DFT results

Mg4TiN4 (P-43m), on the lattice of Mg4ZrN4 / GGA-PBE (remark: doubtful) / lowest optical phonon at the zone centre (negative if imaginary) -103.7 cm⁻¹
Si2GeSn (Pmm2) / DFT-LDA / lowest optical phonon at the zone centre (negative if imaginary) 75.62 cm⁻¹
CsLaS2 (R-3m), (0001)-plane biaxial strain: +3%, cell clamped out of plane / GGA-PBEsol / lowest optical phonon at the zone centre (negative if imaginary) 48.92 cm⁻¹
B2AsSb (P3m1) / GGA-PBEsol / lowest optical phonon at the zone centre (negative if imaginary) 104.7 cm⁻¹
Sn2ZrTiO6 (P4mm) / SevenNet-0 (machine-learned potential) / lowest optical phonon at the zone centre (negative if imaginary) -51.79 cm⁻¹
AuAg9InSn (Pm) / MACE-MPA-0 (machine-learned potential) / lowest optical phonon at the zone centre (negative if imaginary) 38.05 cm⁻¹
barium indium niobate (Ba2InNbO6) (Amm2) / SevenNet-0 (machine-learned potential) / lowest optical phonon at the zone centre (negative if imaginary) 71.95 cm⁻¹
tetragonal cesium superoxide (I4/mmm), -1% isotropic strain within the (001) plane / GGA-PBEsol / lowest optical phonon at the zone centre (negative if imaginary) 137.8 cm⁻¹